{"compound": "near-interface Si dangling bond with two Si and one Ge back-bonds at SiO2 on Si-strained Si0.75Ge0.25(110)", "system": "0.8 Å into the Si0.75Ge0.25 from interface 2, total charge 0, reaction: Si-H → bare Si + H in a nearby bond", "method": "r²SCAN", "remark": "one path at one site in one model; more than one step, with one saddle converged; the products have a lower arrangement; only H's modes are counted; the same calculation in HSE06 missed its lab check", "ZPE(TS) − ZPE(initial state), H isotope [eV]": -0.070, "zero-point energy correction to the forward activation energy, with deuterium [eV]": -0.049, "ΔZPE of the reverse barrier with hydrogen [eV]": -0.057, "ΔZPE‡_rev (D) [eV]": -0.041, "ΔZPE of reaction for H [eV]": -0.012, "change in reaction energy due to zero-point energy, deuterated [eV]": -0.009}
{"compound": "O vacancy near the a-SiO2/monolayer-MoS2 interface", "system": "4.5 Å into the amorphous SiO2 from interface 1, total charge +1, reaction: Si-H-Si → Si-Si + H on a nearby anion", "method": "r2SCAN+rVV10", "remark": "one path at one site in one model; the products have a lower arrangement; only H's modes are counted; not checked against measurements", "ZPE(TS) − ZPE(initial state), H isotope [eV]": -0.082, "zero-point energy correction to the forward activation energy, with deuterium [eV]": -0.058, "ΔZPE of the reverse barrier with hydrogen [eV]": -0.157, "ΔZPE‡_rev (D) [eV]": -0.111, "ΔZPE of reaction for H [eV]": 0.075, "change in reaction energy due to zero-point energy, deuterated [eV]": 0.053}
{"compound": "near-interface Si dangling bond backed by three O, SiO2 on Si0.5Ge0.5(001) strained to Si", "system": "3.6 Å into the amorphous SiO2 from interface 2, total charge 0, reaction: Si-H → bare Si + H on a nearby anion", "method": "r²SCAN", "remark": "one path at one site in one model; only H's modes are counted; the same calculation in HSE06 missed its lab check", "ZPE(TS) − ZPE(initial state), H isotope [eV]": -0.081, "zero-point energy correction to the forward activation energy, with deuterium [eV]": -0.057, "ΔZPE of the reverse barrier with hydrogen [eV]": -0.144, "ΔZPE‡_rev (D) [eV]": -0.102, "ΔZPE of reaction for H [eV]": 0.064, "change in reaction energy due to zero-point energy, deuterated [eV]": 0.045}
{"compound": "SiO2 on a Si(001) substrate (model #2)", "system": "Si dangling bond (backed by three Si, a model of the Pb1 centre) near the interface, 1.1 Å into the Si from interface 2, total charge 0, reaction: Si• + HF → Si-F + H", "method": "r²SCAN", "remark": "one path at one site in one model; the released atom ends up bonded, not free; an end point may not be fully relaxed; the products have a lower arrangement; only H's modes are counted; not checked against measurements", "ZPE(TS) − ZPE(initial state), H isotope [eV]": -0.189, "zero-point energy correction to the forward activation energy, with deuterium [eV]": -0.134, "ΔZPE of the reverse barrier with hydrogen [eV]": -0.080, "ΔZPE‡_rev (D) [eV]": -0.057, "ΔZPE of reaction for H [eV]": -0.109, "change in reaction energy due to zero-point energy, deuterated [eV]": -0.077}
{"compound": "O vacancy in the near-interface region of SiO2 on polar-face GaN", "system": "3.0 Å into the amorphous SiO2 from interface 1, the Ga face, (0001), of GaN against SiO2, total charge 0, reaction: among the atoms of Si-Si + HF, a step that breaks Ga-F, Si-Si and O-H and forms Ga-H, Si-F and Si-F", "method": "r²SCAN", "remark": "one path at one site in one model; a more direct path may be much lower; more than one step, with one saddle converged; only H's modes are counted, with one too many at the saddle; not checked against measurements", "ZPE(TS) − ZPE(initial state), H isotope [eV]": -0.106, "zero-point energy correction to the forward activation energy, with deuterium [eV]": -0.075, "ΔZPE of the reverse barrier with hydrogen [eV]": 0.001, "ΔZPE‡_rev (D) [eV]": 0.001, "ΔZPE of reaction for H [eV]": -0.107, "change in reaction energy due to zero-point energy, deuterated [eV]": -0.076}
{"compound": "elementary reaction Ta(CH3)2(NH)Cl2* + H* → Ta(CH3)(NH)Cl2* + CH4* on ε-TaN(10-11) with N termination", "method": "rev-vdW-DF2", "remark": "a lower path, on which other bonds change too, may exist; the barrier may be far too high, as the path may not begin at the reactant's lowest pose", "ΔZPE‡ (forward) [eV]": -0.03}
{"compound": "an O vacancy near the interface of Al2O3 on cation-terminated In0.5Ga0.5As(001)", "system": "0.0 Å into the amorphous Al2O3 from interface 2, the lower cation-terminated (001) face of In0.5Ga0.5As against Al2O3, total charge 0, reaction: the O vacancy + H2 → 2 H on its cations", "method": "r²SCAN", "remark": "one path at one site in one model; the products have a lower arrangement; only H's modes are counted; not checked against measurements", "ZPE(TS) − ZPE(initial state), H isotope [eV]": -0.123, "zero-point energy correction to the forward activation energy, with deuterium [eV]": -0.087, "ΔZPE of the reverse barrier with hydrogen [eV]": -0.082, "ΔZPE‡_rev (D) [eV]": -0.058, "ΔZPE of reaction for H [eV]": -0.041, "change in reaction energy due to zero-point energy, deuterated [eV]": -0.029}
{"compound": "dangling bond on an In atom bonded to two As and one O, close to the interface of In-terminated InAs(001) with Al2O3", "system": "0.7 Å into the InAs from interface 2, the lower cation-terminated (001) face of InAs against Al2O3, total charge +1, reaction: In-H + H in a bond of the channel → bare In + H2", "method": "r²SCAN", "remark": "one path at one site in one model; only H's modes are counted; not checked against measurements", "ZPE(TS) − ZPE(initial state), H isotope [eV]": -0.068, "zero-point energy correction to the forward activation energy, with deuterium [eV]": -0.048, "ΔZPE of the reverse barrier with hydrogen [eV]": -0.135, "ΔZPE‡_rev (D) [eV]": -0.096, "ΔZPE of reaction for H [eV]": 0.067, "change in reaction energy due to zero-point energy, deuterated [eV]": 0.048}
{"compound": "HfSiO4/Si(001) interface with a nearby oxygen vacancy", "system": "0.4 Å into the amorphous HfSiO4 from interface 1, the upper (001) face of Si against HfSiO4, total charge 0, reaction: the O vacancy + H2 → 2 H on its cations", "method": "r²SCAN", "remark": "one path at one site in one model; only H's modes are counted; not checked against measurements", "ZPE(TS) − ZPE(initial state), H isotope [eV]": -0.063, "zero-point energy correction to the forward activation energy, with deuterium [eV]": -0.044, "ΔZPE of the reverse barrier with hydrogen [eV]": -0.050, "ΔZPE‡_rev (D) [eV]": -0.035, "ΔZPE of reaction for H [eV]": -0.013, "change in reaction energy due to zero-point energy, deuterated [eV]": -0.009}
{"compound": "a C dangling bond (backed by three Si) near the interface of SiO2 on the polar faces of 4H-SiC (model 3)", "system": "0.8 Å into the 4H-SiC from interface 2, the C face, (000-1), of 4H-SiC against SiO2, total charge 0, reaction: C• + H2 → C-H + H", "method": "r²SCAN", "remark": "one path at one site in one model; only H's modes are counted; the same calculation in HSE06 missed its lab check", "ZPE(TS) − ZPE(initial state), H isotope [eV]": -0.114, "zero-point energy correction to the forward activation energy, with deuterium [eV]": -0.081, "ΔZPE of the reverse barrier with hydrogen [eV]": -0.075, "ΔZPE‡_rev (D) [eV]": -0.053, "ΔZPE of reaction for H [eV]": -0.039, "change in reaction energy due to zero-point energy, deuterated [eV]": -0.028}